TiCoCu in Cmcm by r²SCAN => plasma frequency 3.61 eV, rms Fermi velocity 2.92 ×10⁵ m/s, resistivity times mean free path 12.2 ×10⁻¹⁶ Ω m², lowest plasma frequency 3.04 eV, highest plasma frequency 3.92 eV, resistivity times mean free path along best axis 10.1 ×10⁻¹⁶ Ω m²
MgZrBi in P4/nmm by r²SCAN => plasma frequency 2.89 eV, rms Fermi velocity 5.75 ×10⁵ m/s, resistivity times mean free path 34.5 ×10⁻¹⁶ Ω m², lowest plasma frequency 0.66 eV, highest plasma frequency 3.50 eV, resistivity times mean free path along best axis 23.5 ×10⁻¹⁶ Ω m²